Calculated properties

Task: estimate the HSE06 result for orthorhombic RbB2PO6 [Pna2_1] (temperature: 300).
Answer: HSE06 BTE lattice thermal conductivity κ_L in the best-conducting direction at 300 K 2.93 W m⁻¹ K⁻¹, average lattice thermal conductivity without isotope scattering at 300 K from the Boltzmann transport equation using HSE06 1.60 W m⁻¹ K⁻¹, four-phonon scattering rate normalized to the total rate for heat-carrying phonons at 300 K (BTE at the HSE06 level) 19.1 %, Λ_50 at 300 K (phonon BTE, HSE06) 2.6 nm, κ_lat (a axis, 300 K, HSE06 BTE) 1.31 W m⁻¹ K⁻¹ and b-axis lattice thermal conductivity at 300 K (HSE06, phonon BTE) 0.29 W m⁻¹ K⁻¹

Q: What does HSE06 give for triclinic TlPbCuSiO4 [P-1]?
A: The HSE06 BTE lattice thermal conductivity κ_L in the best-conducting direction at 300 K is 0.54 W m⁻¹ K⁻¹.

Q: What does HSE06 give for monoclinic AuSbS2 [C2/c] (temperature: 300)?
A: The HSE06 BTE lattice thermal conductivity κ_L in the best-conducting direction at 300 K is 1.07 W m⁻¹ K⁻¹, the average lattice thermal conductivity without isotope scattering at 300 K from the Boltzmann transport equation using HSE06 is 0.66 W m⁻¹ K⁻¹, the four-phonon scattering rate normalized to the total rate for heat-carrying phonons at 300 K (BTE at the HSE06 level) is 18.0 %, the Λ_50 at 300 K (phonon BTE, HSE06) is 8.5 nm, the κ_lat (a axis, 300 K, HSE06 BTE) is 0.78 W m⁻¹ K⁻¹ and the b-axis lattice thermal conductivity at 300 K (HSE06, phonon BTE) is 0.49 W m⁻¹ K⁻¹.

Q: What does HSE06 give for monoclinic AlWO4 [C2/m] (temperature: 300)?
A: The HSE06 BTE lattice thermal conductivity κ_L in the best-conducting direction at 300 K is 44.98 W m⁻¹ K⁻¹, the average lattice thermal conductivity without isotope scattering at 300 K from the Boltzmann transport equation using HSE06 is 32.66 W m⁻¹ K⁻¹, the four-phonon scattering rate normalized to the total rate for heat-carrying phonons at 300 K (BTE at the HSE06 level) is 2.6 %, the Λ_50 at 300 K (phonon BTE, HSE06) is 72.3 nm, the κ_lat (a axis, 300 K, HSE06 BTE) is 24.86 W m⁻¹ K⁻¹ and the b-axis lattice thermal conductivity at 300 K (HSE06, phonon BTE) is 44.98 W m⁻¹ K⁻¹.

Q: What does HSE06 give for cubic MgS (magnesium sulfide) [F-43m] (temperature: 300)?
A: The HSE06 BTE lattice thermal conductivity κ_L in the best-conducting direction at 300 K is 42.34 W m⁻¹ K⁻¹, the average lattice thermal conductivity without isotope scattering at 300 K from the Boltzmann transport equation using HSE06 is 44.90 W m⁻¹ K⁻¹, the four-phonon scattering rate normalized to the total rate for heat-carrying phonons at 300 K (BTE at the HSE06 level) is 11.8 %, the Λ_50 at 300 K (phonon BTE, HSE06) is 65.1 nm, the κ_lat (a axis, 300 K, HSE06 BTE) is 42.34 W m⁻¹ K⁻¹ and the b-axis lattice thermal conductivity at 300 K (HSE06, phonon BTE) is 42.34 W m⁻¹ K⁻¹.

Task: estimate the HSE06 result for CaCo2O4 [P21/m] (temperature: 300).
Answer: HSE06 BTE lattice thermal conductivity κ_L in the best-conducting direction at 300 K 42.11 W m⁻¹ K⁻¹, average lattice thermal conductivity without isotope scattering at 300 K from the Boltzmann transport equation using HSE06 32.32 W m⁻¹ K⁻¹, four-phonon scattering rate normalized to the total rate for heat-carrying phonons at 300 K (BTE at the HSE06 level) 3.2 %, Λ_50 at 300 K (phonon BTE, HSE06) 51.0 nm, κ_lat (a axis, 300 K, HSE06 BTE) 42.11 W m⁻¹ K⁻¹ and b-axis lattice thermal conductivity at 300 K (HSE06, phonon BTE) 37.68 W m⁻¹ K⁻¹

Task: estimate the HSE06 result for orthorhombic Ni2(SeO3)ClF [P2_12_12_1] (temperature: 300) (remark: without scattering by spins).
Answer: HSE06 BTE lattice thermal conductivity κ_L in the best-conducting direction at 300 K 1.62 W m⁻¹ K⁻¹, average lattice thermal conductivity without isotope scattering at 300 K from the Boltzmann transport equation using HSE06 1.41 W m⁻¹ K⁻¹, κ_lat (a axis, 300 K, HSE06 BTE) 1.57 W m⁻¹ K⁻¹, b-axis lattice thermal conductivity at 300 K (HSE06, phonon BTE) 1.62 W m⁻¹ K⁻¹ and component of the lattice thermal conductivity tensor along c at 300 K (DFT-HSE06, BTE) 1.02 W m⁻¹ K⁻¹

Q: What does HSE06 give for tetragonal ZnAl2SnN4 [P-42m] (temperature: 300, grain: 20)?
A: The HSE06 BTE lattice thermal conductivity κ_L in the best-conducting direction at 300 K is 83.11 W m⁻¹ K⁻¹, the average lattice thermal conductivity without isotope scattering at 300 K from the Boltzmann transport equation using HSE06 is 86.11 W m⁻¹ K⁻¹, the four-phonon scattering rate normalized to the total rate for heat-carrying phonons at 300 K (BTE at the HSE06 level) is 2.6 %, the Λ_50 at 300 K (phonon BTE, HSE06) is 272.7 nm, the κ_lat (a axis, 300 K, HSE06 BTE) is 83.11 W m⁻¹ K⁻¹ and the b-axis lattice thermal conductivity at 300 K (HSE06, phonon BTE) is 83.11 W m⁻¹ K⁻¹.

Q: What does HSE06 give for tetragonal ScAlTeO6 [P4_2nm] (temperature: 300)?
A: The HSE06 BTE lattice thermal conductivity κ_L in the best-conducting direction at 300 K is 17.68 W m⁻¹ K⁻¹, the average lattice thermal conductivity without isotope scattering at 300 K from the Boltzmann transport equation using HSE06 is 16.88 W m⁻¹ K⁻¹, the four-phonon scattering rate normalized to the total rate for heat-carrying phonons at 300 K (BTE at the HSE06 level) is 2.2 %, the Λ_50 at 300 K (phonon BTE, HSE06) is 65.7 nm, the κ_lat (a axis, 300 K, HSE06 BTE) is 16.13 W m⁻¹ K⁻¹ and the b-axis lattice thermal conductivity at 300 K (HSE06, phonon BTE) is 16.13 W m⁻¹ K⁻¹.

Q: What does HSE06 give for rhombohedral MgPtO3 [R-3] (temperature: 300)?
A: The HSE06 BTE lattice thermal conductivity κ_L in the best-conducting direction at 300 K is 25.63 W m⁻¹ K⁻¹, the average lattice thermal conductivity without isotope scattering at 300 K from the Boltzmann transport equation using HSE06 is 21.76 W m⁻¹ K⁻¹, the four-phonon scattering rate normalized to the total rate for heat-carrying phonons at 300 K (BTE at the HSE06 level) is 4.4 %, the Λ_50 at 300 K (phonon BTE, HSE06) is 75.5 nm, the κ_lat (a axis, 300 K, HSE06 BTE) is 25.63 W m⁻¹ K⁻¹ and the b-axis lattice thermal conductivity at 300 K (HSE06, phonon BTE) is 25.63 W m⁻¹ K⁻¹.

Task: estimate the HSE06 result for α-AlF3 [R-3c] (temperature: 300).
Answer: HSE06 BTE lattice thermal conductivity κ_L in the best-conducting direction at 300 K 19.62 W m⁻¹ K⁻¹, average lattice thermal conductivity without isotope scattering at 300 K from the Boltzmann transport equation using HSE06 17.74 W m⁻¹ K⁻¹, four-phonon scattering rate normalized to the total rate for heat-carrying phonons at 300 K (BTE at the HSE06 level) 9.1 %, Λ_50 at 300 K (phonon BTE, HSE06) 9.1 nm, κ_lat (a axis, 300 K, HSE06 BTE) 16.80 W m⁻¹ K⁻¹ and b-axis lattice thermal conductivity at 300 K (HSE06, phonon BTE) 16.80 W m⁻¹ K⁻¹
When AlF3 (phase not stated) is measured, the thermal conductivity is 0.31 W/(m K) (cross-plane, 0.194-0.544 um film on sapphire).

Q: What does HSE06 give for rhombohedral CaYbSe2 [R-3m] (temperature: 300)?
A: The HSE06 BTE lattice thermal conductivity κ_L in the best-conducting direction at 300 K is 4.50 W m⁻¹ K⁻¹, the average lattice thermal conductivity without isotope scattering at 300 K from the Boltzmann transport equation using HSE06 is 4.33 W m⁻¹ K⁻¹, the four-phonon scattering rate normalized to the total rate for heat-carrying phonons at 300 K (BTE at the HSE06 level) is 9.8 %, the Λ_50 at 300 K (phonon BTE, HSE06) is 21.4 nm, the κ_lat (a axis, 300 K, HSE06 BTE) is 4.50 W m⁻¹ K⁻¹ and the b-axis lattice thermal conductivity at 300 K (HSE06, phonon BTE) is 4.50 W m⁻¹ K⁻¹.

Q: What does HSE06 give for orthorhombic GaSbO4 (gallium antimonate) [Cmmm] (temperature: 300)?
A: The HSE06 BTE lattice thermal conductivity κ_L in the best-conducting direction at 300 K is 44.73 W m⁻¹ K⁻¹, the average lattice thermal conductivity without isotope scattering at 300 K from the Boltzmann transport equation using HSE06 is 33.69 W m⁻¹ K⁻¹, the four-phonon scattering rate normalized to the total rate for heat-carrying phonons at 300 K (BTE at the HSE06 level) is 4.7 %, the Λ_50 at 300 K (phonon BTE, HSE06) is 64.7 nm, the κ_lat (a axis, 300 K, HSE06 BTE) is 37.22 W m⁻¹ K⁻¹ and the b-axis lattice thermal conductivity at 300 K (HSE06, phonon BTE) is 17.90 W m⁻¹ K⁻¹.

Q: What does HSE06 give for osarsite (OsAsS) [P21/c] (temperature: 300)?
A: The HSE06 BTE lattice thermal conductivity κ_L in the best-conducting direction at 300 K is 55.49 W m⁻¹ K⁻¹, the average lattice thermal conductivity without isotope scattering at 300 K from the Boltzmann transport equation using HSE06 is 49.28 W m⁻¹ K⁻¹, the four-phonon scattering rate normalized to the total rate for heat-carrying phonons at 300 K (BTE at the HSE06 level) is 1.4 %, the Λ_50 at 300 K (phonon BTE, HSE06) is 172.3 nm, the κ_lat (a axis, 300 K, HSE06 BTE) is 47.06 W m⁻¹ K⁻¹ and the b-axis lattice thermal conductivity at 300 K (HSE06, phonon BTE) is 43.00 W m⁻¹ K⁻¹.

Task: estimate the HSE06 result for hexagonal LaZnAlP2O [P6_3mc].
Answer: HSE06 BTE lattice thermal conductivity κ_L in the best-conducting direction at 300 K 10.86 W m⁻¹ K⁻¹

Task: estimate the HSE06 result for tetragonal MgGeN2 (magnesium germanium nitride) [I-42d] (temperature: 300).
Answer: HSE06 BTE lattice thermal conductivity κ_L in the best-conducting direction at 300 K 72.52 W m⁻¹ K⁻¹, average lattice thermal conductivity without isotope scattering at 300 K from the Boltzmann transport equation using HSE06 76.94 W m⁻¹ K⁻¹, four-phonon scattering rate normalized to the total rate for heat-carrying phonons at 300 K (BTE at the HSE06 level) 1.8 %, Λ_50 at 300 K (phonon BTE, HSE06) 198.2 nm, κ_lat (a axis, 300 K, HSE06 BTE) 67.02 W m⁻¹ K⁻¹ and b-axis lattice thermal conductivity at 300 K (HSE06, phonon BTE) 67.02 W m⁻¹ K⁻¹

Task: estimate the HSE06 result for monoclinic Cs4AgNi2AuO8 [Cm] (temperature: 300) (remark: without scattering by spins).
Answer: HSE06 BTE lattice thermal conductivity κ_L in the best-conducting direction at 300 K 4.30 W m⁻¹ K⁻¹, average lattice thermal conductivity without isotope scattering at 300 K from the Boltzmann transport equation using HSE06 1.91 W m⁻¹ K⁻¹, κ_lat (a axis, 300 K, HSE06 BTE) 0.79 W m⁻¹ K⁻¹, b-axis lattice thermal conductivity at 300 K (HSE06, phonon BTE) 0.54 W m⁻¹ K⁻¹ and component of the lattice thermal conductivity tensor along c at 300 K (DFT-HSE06, BTE) 4.30 W m⁻¹ K⁻¹

Task: estimate the HSE06 result for ZnGa2ZrN4 [P3m1] (temperature: 300).
Answer: HSE06 BTE lattice thermal conductivity κ_L in the best-conducting direction at 300 K 24.70 W m⁻¹ K⁻¹, average lattice thermal conductivity without isotope scattering at 300 K from the Boltzmann transport equation using HSE06 22.73 W m⁻¹ K⁻¹, four-phonon scattering rate normalized to the total rate for heat-carrying phonons at 300 K (BTE at the HSE06 level) 7.5 %, Λ_50 at 300 K (phonon BTE, HSE06) 42.9 nm, κ_lat (a axis, 300 K, HSE06 BTE) 24.70 W m⁻¹ K⁻¹ and b-axis lattice thermal conductivity at 300 K (HSE06, phonon BTE) 24.70 W m⁻¹ K⁻¹

Q: What does HSE06 give for tetragonal Cu2SiO4 [I4_1/amd] (temperature: 300) (remark: without scattering by spins)?
A: The HSE06 BTE lattice thermal conductivity κ_L in the best-conducting direction at 300 K is 25.90 W m⁻¹ K⁻¹, the average lattice thermal conductivity without isotope scattering at 300 K from the Boltzmann transport equation using HSE06 is 19.57 W m⁻¹ K⁻¹, the κ_lat (a axis, 300 K, HSE06 BTE) is 25.90 W m⁻¹ K⁻¹, the b-axis lattice thermal conductivity at 300 K (HSE06, phonon BTE) is 25.90 W m⁻¹ K⁻¹ and the component of the lattice thermal conductivity tensor along c at 300 K (DFT-HSE06, BTE) is 5.57 W m⁻¹ K⁻¹.

Q: What does HSE06 give for rhombohedral NaIrO2 [R-3m] (temperature: 300)?
A: The HSE06 BTE lattice thermal conductivity κ_L in the best-conducting direction at 300 K is 57.98 W m⁻¹ K⁻¹, the average lattice thermal conductivity without isotope scattering at 300 K from the Boltzmann transport equation using HSE06 is 41.16 W m⁻¹ K⁻¹, the four-phonon scattering rate normalized to the total rate for heat-carrying phonons at 300 K (BTE at the HSE06 level) is 19.3 %, the Λ_50 at 300 K (phonon BTE, HSE06) is 76.1 nm, the κ_lat (a axis, 300 K, HSE06 BTE) is 57.98 W m⁻¹ K⁻¹ and the b-axis lattice thermal conductivity at 300 K (HSE06, phonon BTE) is 57.98 W m⁻¹ K⁻¹.

Task: estimate the HSE06 result for rhombohedral CoAuO2 [R-3m] (temperature: 300).
Answer: HSE06 BTE lattice thermal conductivity κ_L in the best-conducting direction at 300 K 87.33 W m⁻¹ K⁻¹, average lattice thermal conductivity without isotope scattering at 300 K from the Boltzmann transport equation using HSE06 74.35 W m⁻¹ K⁻¹, four-phonon scattering rate normalized to the total rate for heat-carrying phonons at 300 K (BTE at the HSE06 level) 9.6 %, Λ_50 at 300 K (phonon BTE, HSE06) 95.4 nm, κ_lat (a axis, 300 K, HSE06 BTE) 87.33 W m⁻¹ K⁻¹ and b-axis lattice thermal conductivity at 300 K (HSE06, phonon BTE) 87.33 W m⁻¹ K⁻¹

Task: estimate the HSE06 result for CuPtO2 [Pmna] (temperature: 300) (remark: without scattering by spins).
Answer: HSE06 BTE lattice thermal conductivity κ_L in the best-conducting direction at 300 K 71.62 W m⁻¹ K⁻¹, average lattice thermal conductivity without isotope scattering at 300 K from the Boltzmann transport equation using HSE06 68.22 W m⁻¹ K⁻¹, κ_lat (a axis, 300 K, HSE06 BTE) 71.32 W m⁻¹ K⁻¹, b-axis lattice thermal conductivity at 300 K (HSE06, phonon BTE) 56.35 W m⁻¹ K⁻¹ and component of the lattice thermal conductivity tensor along c at 300 K (DFT-HSE06, BTE) 71.62 W m⁻¹ K⁻¹

Task: estimate the HSE06 result for rhombohedral NdCr(BO3)2 [R-3] (temperature: 300) (remark: without scattering by spins).
Answer: HSE06 BTE lattice thermal conductivity κ_L in the best-conducting direction at 300 K 6.60 W m⁻¹ K⁻¹, average lattice thermal conductivity without isotope scattering at 300 K from the Boltzmann transport equation using HSE06 6.19 W m⁻¹ K⁻¹, κ_lat (a axis, 300 K, HSE06 BTE) 6.60 W m⁻¹ K⁻¹, b-axis lattice thermal conductivity at 300 K (HSE06, phonon BTE) 6.60 W m⁻¹ K⁻¹ and component of the lattice thermal conductivity tensor along c at 300 K (DFT-HSE06, BTE) 5.06 W m⁻¹ K⁻¹

Task: estimate the HSE06 result for triclinic SrNi7Al6O18 [P-1] (temperature: 300) (remark: without scattering by spins).
Answer: HSE06 BTE lattice thermal conductivity κ_L in the best-conducting direction at 300 K 4.69 W m⁻¹ K⁻¹, average lattice thermal conductivity without isotope scattering at 300 K from the Boltzmann transport equation using HSE06 3.83 W m⁻¹ K⁻¹, κ_lat (a axis, 300 K, HSE06 BTE) 4.32 W m⁻¹ K⁻¹, b-axis lattice thermal conductivity at 300 K (HSE06, phonon BTE) 3.94 W m⁻¹ K⁻¹ and component of the lattice thermal conductivity tensor along c at 300 K (DFT-HSE06, BTE) 3.47 W m⁻¹ K⁻¹

Task: estimate the HSE06 result for NiTeO3 [Pnma] (temperature: 300) (remark: without scattering by spins).
Answer: HSE06 BTE lattice thermal conductivity κ_L in the best-conducting direction at 300 K 4.33 W m⁻¹ K⁻¹, average lattice thermal conductivity without isotope scattering at 300 K from the Boltzmann transport equation using HSE06 4.07 W m⁻¹ K⁻¹, κ_lat (a axis, 300 K, HSE06 BTE) 3.96 W m⁻¹ K⁻¹, b-axis lattice thermal conductivity at 300 K (HSE06, phonon BTE) 4.33 W m⁻¹ K⁻¹ and component of the lattice thermal conductivity tensor along c at 300 K (DFT-HSE06, BTE) 3.80 W m⁻¹ K⁻¹

Q: What does HSE06 give for 6H-gallium phosphide?
A: The HSE06 BTE lattice thermal conductivity κ_L in the best-conducting direction at 300 K is 99.32 W m⁻¹ K⁻¹.

Task: estimate the HSE06 result for Al2SiO5 [I41/amd] (temperature: 300).
Answer: HSE06 BTE lattice thermal conductivity κ_L in the best-conducting direction at 300 K 22.48 W m⁻¹ K⁻¹, average lattice thermal conductivity without isotope scattering at 300 K from the Boltzmann transport equation using HSE06 18.05 W m⁻¹ K⁻¹, four-phonon scattering rate normalized to the total rate for heat-carrying phonons at 300 K (BTE at the HSE06 level) 7.3 %, Λ_50 at 300 K (phonon BTE, HSE06) 28.0 nm, κ_lat (a axis, 300 K, HSE06 BTE) 22.48 W m⁻¹ K⁻¹ and b-axis lattice thermal conductivity at 300 K (HSE06, phonon BTE) 22.48 W m⁻¹ K⁻¹
Experiment gives Al2SiO5 (sillimanite, Pnma) a thermal conductivity of 9.08 W/(m K) (298 K, natural).

Task: estimate the HSE06 result for Be2SiO4 [I-42d] (temperature: 300).
Answer: HSE06 BTE lattice thermal conductivity κ_L in the best-conducting direction at 300 K 85.29 W m⁻¹ K⁻¹, average lattice thermal conductivity without isotope scattering at 300 K from the Boltzmann transport equation using HSE06 85.80 W m⁻¹ K⁻¹, four-phonon scattering rate normalized to the total rate for heat-carrying phonons at 300 K (BTE at the HSE06 level) 2.1 %, Λ_50 at 300 K (phonon BTE, HSE06) 124.3 nm, κ_lat (a axis, 300 K, HSE06 BTE) 85.29 W m⁻¹ K⁻¹ and b-axis lattice thermal conductivity at 300 K (HSE06, phonon BTE) 85.29 W m⁻¹ K⁻¹

Task: estimate the HSE06 result for cubic BeCo2O4 [Fd-3m] (temperature: 300).
Answer: HSE06 BTE lattice thermal conductivity κ_L in the best-conducting direction at 300 K 75.90 W m⁻¹ K⁻¹, average lattice thermal conductivity without isotope scattering at 300 K from the Boltzmann transport equation using HSE06 76.03 W m⁻¹ K⁻¹, four-phonon scattering rate normalized to the total rate for heat-carrying phonons at 300 K (BTE at the HSE06 level) 1.9 %, Λ_50 at 300 K (phonon BTE, HSE06) 109.9 nm, κ_lat (a axis, 300 K, HSE06 BTE) 75.90 W m⁻¹ K⁻¹ and b-axis lattice thermal conductivity at 300 K (HSE06, phonon BTE) 75.90 W m⁻¹ K⁻¹

Task: estimate the HSE06 result for AgIn3Sb2Te2 [P-4m2] (temperature: 300) (remark: k-mesh untested).
Answer: HSE06 BTE lattice thermal conductivity κ_L in the best-conducting direction at 300 K 4.05 W m⁻¹ K⁻¹, average lattice thermal conductivity without isotope scattering at 300 K from the Boltzmann transport equation using HSE06 3.48 W m⁻¹ K⁻¹, κ_lat (a axis, 300 K, HSE06 BTE) 4.05 W m⁻¹ K⁻¹, b-axis lattice thermal conductivity at 300 K (HSE06, phonon BTE) 4.05 W m⁻¹ K⁻¹ and component of the lattice thermal conductivity tensor along c at 300 K (DFT-HSE06, BTE) 2.31 W m⁻¹ K⁻¹

Q: What does HSE06 give for KCuIn2O4 [P-3m1] (temperature: 300, grain: 50)?
A: The HSE06 BTE lattice thermal conductivity κ_L in the best-conducting direction at 300 K is 11.03 W m⁻¹ K⁻¹, the average lattice thermal conductivity without isotope scattering at 300 K from the Boltzmann transport equation using HSE06 is 9.58 W m⁻¹ K⁻¹, the four-phonon scattering rate normalized to the total rate for heat-carrying phonons at 300 K (BTE at the HSE06 level) is 5.7 %, the Λ_50 at 300 K (phonon BTE, HSE06) is 32.7 nm, the κ_lat (a axis, 300 K, HSE06 BTE) is 11.03 W m⁻¹ K⁻¹ and the b-axis lattice thermal conductivity at 300 K (HSE06, phonon BTE) is 11.03 W m⁻¹ K⁻¹.

Q: What does HSE06 give for rhombohedral LaZnPO [R-3m] (temperature: 300)?
A: The HSE06 BTE lattice thermal conductivity κ_L in the best-conducting direction at 300 K is 9.77 W m⁻¹ K⁻¹, the average lattice thermal conductivity without isotope scattering at 300 K from the Boltzmann transport equation using HSE06 is 8.62 W m⁻¹ K⁻¹, the four-phonon scattering rate normalized to the total rate for heat-carrying phonons at 300 K (BTE at the HSE06 level) is 5.3 %, the Λ_50 at 300 K (phonon BTE, HSE06) is 76.0 nm, the κ_lat (a axis, 300 K, HSE06 BTE) is 9.77 W m⁻¹ K⁻¹ and the b-axis lattice thermal conductivity at 300 K (HSE06, phonon BTE) is 9.77 W m⁻¹ K⁻¹.